DFT results

| Formula | Symmetry | System | Method | Remark | Result |
|---|---|---|---|---|---|
| hydroxylated m-HfO2(-111) with 2.3 terminal and 2.3 bridging OH groups per nm² | - | band of the symmetric Hf-O stretch of OH bonded to two Hf (mixed with the symmetric Hf-O stretch of O bonded to two Hf; skeletal bend at Hf bonded to two Cl and three O; one mode per cell) at the reacting site before the step (O)2HfCl2* + H2O → (O)2HfCl(OH)* + HCl (earlier: HfCl4 binds at O-H and loses Cl as HCl, then the grafted group loses Cl as HCl to another O-H), 1.3 nm² per periodic cell | GGA-PBEsol | not checked against measurements; less sure, as it couples to atoms that were held | infrared band strength per cell for out-of-plane polarisation 11 km/mol |
| silicon (Si) | - | Cd interstitial, total spin moment of 1 μB in the +1 charge state and 0 μB in the 0 charge state, with a metastable structure in the +1 charge state | HISS | one charge is never the lowest (negative U); one vibration describes it poorly; such values missed their lab check | Huang–Rhys factor on the q = +1 potential energy surface, starting from the q = 0 structure 27; effective phonon energy at charge +1, +1/0 configuration coordinate 10 meV; Huang–Rhys factor on the q = 0 potential energy surface, starting from the q = +1 structure 55; effective phonon energy at charge 0, +1/0 configuration coordinate 12 meV; emission FWHM at 0 K for electron capture in charge state +1 0.08 eV |
| bare W(110) | - | reaction [C5H14NSi]* + HfCp(NMe2)3 → NMe2* + [C5H14NSi]Hf(C5H5)(NMe2)2* (HfCp(NMe2)3 = (cyclopentadienyl)tris(dimethylamido)hafnium) at a full inhibitor layer of (dimethylamino)trimethylsilane (bound by SiMe3(NMe2) → SiC5H14N* + ½ H2; 2.0 per nm²), 1.48 nm² cell, gas at 10 Pa | transition-state theory on r²SCAN+rVV10 | not checked against measurements; from a constrained structure, not a true saddle; the final products' energy is unknown; with estimated vibrations | log10 of the net rate per site in s⁻¹ at 150 °C, ignoring competing reactions -36.1; log10 of the net rate per site in s⁻¹ at 250 °C, ignoring competing reactions -30.6; log10 of the net rate per site in s⁻¹ at 350 °C, ignoring competing reactions -26.8 |
| the gas-phase dissociative electron attachment e⁻ + SiF2I → SiF2⁻ + I | - | - | CCSD(T)//ωB97X-D3(BJ) | not checked against measurements | thermodynamic threshold energy at 0 K 0.81 eV |
| dissociation of adsorbed (CH3)3CN into CH3C(CH2)(CH3)N* and H* on Si-terminated TaSi2(10-12) | - | - | optB88-vdW//rev-vdW-DF2 | the same calculation in rev-vdW-DF2 missed its lab check; the surface itself rearranges | activation energy from the adsorbed reactant 1.68 eV |
| thermal ALD growth of CoAl on aluminum/cobalt-terminated CoAl(110) by successive exposures to Co(N,N'-dimethylacetamidinate)2, Al(CH3)2Cl and then H2 | - | doses: 10 Pa for 2 s then 100 Pa for 10 s then 100 Pa for 10 s, with 5 s purges, Me-amd: N,N'-dimethylacetamidinate | a mean-field microkinetic model on optB88-vdW//rev-vdW-DF2 (worse than guessing on published processes) | this model missed its lab check; the model has no sink for the precursor's carbon, so any that stays limits growth; self-limited growth, with solid C favoured; not yet steady | net number of Al atoms deposited per unit area per cycle at 200 °C 0.16 atoms/nm²; net number of Co atoms deposited per unit area per cycle at 200 °C 0.16 atoms/nm² |
| gas-phase dissociative electron attachment e⁻ + GaCl2(NMe3) → GaCl(NMe3) + Cl⁻ | - | - | r²SCAN-D4//ωB97X-D3(BJ) | not checked against measurements | thermodynamic threshold energy at 0 K -0.70 eV |
| product complex of the gas-phase reaction Hf(N(CH3)2)3Cp + SiH3OH → Hf(N(CH3)2)2(OSiH3)Cp + HN(CH3)2 | - | singlet; second reactant: a molecular model of a lone silanol, in its smallest model; surface modeled: silica | PBE0-D3(BJ)//ωB97X-D3(BJ) | not checked against measurements | relative enthalpy ΔH at 298 K (isolated reactants taken as zero) -129.3 kJ/mol |
| Ga2O3 in the amorphous phase | - | O atom (bonded to 3 Ga; 3.12 Å from the defect) at an O vacancy holding one H (charge -1; as H on metal; the missing O was bonded to 4 Ga; nearest metals Ga at 1.9 Å, Ga at 2.1 Å, Ga at 2.2 Å, Ga at 2.3 Å and Ga at 3.2 Å) | r²SCAN | not checked against measurements; a learned potential made the glass; metals trap two of the electrons, and in HSE06 such forms are almost never as stable as charge +1; without the cell's charged background, about 0.2 eV higher per unit of positive charge; with the core hole its sign may differ | O 1s BE shift (initial state only) vs. mean O BE of the defect-free film 0.20 eV; defect-induced initial-state shift in the O 1s binding energy of the same atom -0.05 eV |
| C | Fd-3m | Ti on C's site | HSE06 | less sure for a partly filled d or f shell; the host's gap may be too narrow; this method missed its lab check | acceptor level (-/0) above Ev 4.12 eV; acceptor level (-/0) below Ec 1.17 eV |
| InGaZnO4 in the amorphous phase | - | In atom (bonded to 5 O; to 6 O without the defect; 2.09 Å from the defect) at an O vacancy (charge 0; the missing O was bonded to 3 In and 1 Ga; nearest metals In at 1.5 Å, In at 2.1 Å, Ga at 2.5 Å, In at 2.8 Å and Ga at 3.5 Å) | LAK on r²SCAN geometries | such values missed their lab check, which had only other elements; a learned potential made the glass | ¹¹⁵In NQCC (C_Q) 189 MHz |
| indium phosphide (InP) | - | missing P atom, most stable geometry for each charge state | r²SCAN | - | transition level (-/+) above Ev 0.77 eV; pressure coefficient of ε(+1/-1) − EV -52 meV/GPa; pressure coefficient of the energy separation from the (+1/-1) level up to the CBM 137 meV/GPa |
| attack by the O atom of aqueous NH2OH on GeO2 (modeled by the Ge(OH)3-OGe(OH)3 cluster) with rupture of the Ge–O bond | - | associative attack at 1 molar etchant, with 3 more water molecules included explicitly | LC-ωPBE-D3(BJ)/SMD//B3LYP-D4 | this method missed its lab check | overall free-energy barrier ΔG‡ (25 °C, largest climb from the reactants or any earlier minimum) 57.7 kJ/mol; log10 of the pseudo-first-order Eyring rate constant per bond in s⁻¹ at 25 °C and 1 mol/L etchant 2.7 |
| gaseous Mo(NH2)6 | - | - | PBE0-D3(BJ) | - | Mo-L bond length (L bound through N) 1.981 Å; partial charge on the central Mo from IAO population analysis 1.65 e; central-atom Mo charge from Bader charge analysis 2.59 e |
| gaseous MnH(CO)2 | - | name: dicarbonylhydridomanganese | binary-encounter-Bethe (BEB) theory on Hartree-Fock orbitals with an ωB97M-V threshold | not checked against measurements; Hartree-Fock's electronic state may differ from DFT's; a ground state's spin is unsure | kiz (Maxwellian, Te = 2 eV) 4.6e-16 m³/s; kiz (Maxwellian, Te = 3 eV) 2.5e-15 m³/s; kiz (Maxwellian, Te = 5 eV) 1.2e-14 m³/s; kiz (Maxwellian, Te = 10 eV) 5.8e-14 m³/s |
| alpha-aluminum oxide | R-3c | F at the O position, charge 0, spin 1/2, about C2 symmetry, nucleus: O with 4 Al at 1.86 to 1.99 Å, 1.89 Å from the atom with the most spin, mean of 2 alike | HSE06 | this charge is never the stable one | principal component of A(¹⁷O) with the smallest absolute value -39.1 MHz; ¹⁷O principal hyperfine coupling constant (middle by magnitude) -39.1 MHz; principal component of A(¹⁷O) with the largest absolute value -45.0 MHz; A_iso^core(¹⁷O) 0.59 MHz |
| SiO2(101) (α-cristobalite, single SiOH: 4.9 nm⁻²) | - | O atom (in Br2HHfO; bonded to H and Hf; donating an H bond to O) of the adsorbed product of the step O-HfBr3* + H2O → O-HfBr2(OH)* + HBr (earlier: HfBr4 binds at O-H and loses Br as HBr), 0.61 nm⁻² coverage | r²SCAN on r²SCAN+rVV10 geometries | the product may have lower forms | ground-state Bader charge of O -1.33 e; Bader charge of O with the core hole (hole charge included) -0.80 e; extra electrons in the adsorbate's Bader volumes with the core hole relative to the ground state (overestimate of charge transfer) 0.15 |
| As2Se3 | C2/m | La on As's site, on the 4i site with 3 Se neighbours at a mean 2.47 Å, with the pure elements as reservoirs | rev-vdW-DF2 with HSE06 band edges | not checked against measurements | formation energy (EF = Eg/2) -3.98 eV; most stable charge state with the Fermi level at midgap 0.00 e |
| Al | Fm-3m | randomly placed interstitial N atoms, 5.8 per 100 lattice sites | GGA-PBEsol | - | ρ 2.75 g/cm^3; relative volume difference from the pristine crystal with the same number of sites (uncertain by 0.5 percentage points or more) 3.3 % |
| amorphous MoO3 with an OH density of 4.1 nm⁻², as a model of native Mo oxide | - | reaction [C2H5O]* + Hf(NMe2)4 → NMe2* + [C2H5O]Hf(NMe2)3 (Hf(NMe2)4 = tetrakis(dimethylamido)hafnium) at a full inhibitor layer of ethanol (bound by EtOH + OH* → C2H5O* + H2O; 3.4 per nm²), less one molecule per cell,, in-plane cell area 1.46 nm² | r²SCAN+rVV10 | not checked against measurements; one patch of a glass that a learned potential made | final-state energy with products adsorbed, relative to reactants at infinite separation -2.23 eV; reaction energy from the separated reactants to the separated products -0.75 eV |
| ZnTe | F-43m | interstitial O, with the pure elements as reservoirs | r²SCAN+rVV10 with HSE06 band edges | a lower state may be missing; not checked against measurements | formation energy (EF = Eg/2) -0.39 eV; most stable charge state with the Fermi level at midgap 0.00 e |
| the reaction CH3N(CH2)CH3* → CH3N(CH)CH3* + H* on Al/Ni-terminated NiAl(110) | - | - | optB88-vdW//rev-vdW-DF2 | the same calculation in rev-vdW-DF2 missed its lab check | activation energy from the adsorbed reactant 0.74 eV |
| amorphous In-Zn mixed oxide with a molar In-to-Zn ratio of 2:1 | - | In atom (bonded to 5 O; to 6 O without the defect; 2.63 Å from the defect) at an O vacancy (charge +2; the missing O was bonded to 3 In; nearest metals In at 2.1 Å, In at 2.6 Å, In at 3.4 Å, In at 3.5 Å and In at 3.5 Å) | LAK on r²SCAN geometries | such values missed their lab check, which had only other elements; a learned potential made the glass | ¹¹⁵In NQCC (C_Q) 193 MHz |
| gas-phase dissociative electron attachment e⁻ + HfF2(NMe2) → HfF(NMe2) + F⁻ | - | - | CCSD(T)//ωB97X-D3(BJ) | not checked against measurements | thermodynamic threshold energy at 0 K 3.28 eV |